Computed values

With HSE06 on r2SCAN geometries, we obtain for an O atom (neighbours Zn at 1.92 Å (which has 4 O), Zn at 1.93 Å (4 O), In at 2.08 Å (5 O); 2.77 Å from the defect) at an O vacancy holding one H (charge -1; as H on metal; the missing O was bonded to 3 In and 1 Zn; nearest metals In at 2.0 Å, In at 2.1 Å, Zn at 2.4 Å, Zn at 3.2 Å and Zn at 3.2 Å) in a-In–Ga–Zn–O with cation ratio In:Ga:Zn = 2:1:3 (remark: such values missed their lab check; a learned potential made the glass; it may ionize in a larger cell; metals trap two of the electrons, and in HSE06 such forms are almost never as stable as charge +1; includes a lasting rearrangement of the glass) a C_Q(¹⁷O) of 4.25 MHz and an asymmetry parameter of the nuclear quadrupole interaction of 0.77.